With r2SCAN, we obtain for the (11-20) facet of AuCuSn2 in P-6m2 (6.3 Å film) an electron work function of 4.33 eV.